Crystal	Space group	Case	Theory	Remark	Aluminum-27 A-tensor principal value closest to zero [MHz]	Intermediate-magnitude principal value of the ²⁷Al hyperfine tensor [MHz]	Principal ²⁷Al hyperfine coupling of largest magnitude [MHz]
α-Al2O3	R-3c	N on O's site next to Zn on Al's site, charge 0, spin 1, about C1 symmetry, nucleus: Al with 5 O at 1.84 to 1.97 Å and 1 N at 1.90 Å, 1.9 Å from the atom with the most spin	HSE06	the isotropic part lacks core polarization	-19.0	-22.5	-22.6
2H-AlN	-	Ge substituting for Al complexed with a missing Al atom, charge 0, spin 1, about C1 symmetry, nucleus: Al with 4 N at 1.87 to 1.89 Å, 1.87 Å from the atom with the most spin, the lower in isotropic coupling's size of 2 such	HSE06	the isotropic part lacks core polarization	-12.4	-14.1	-14.5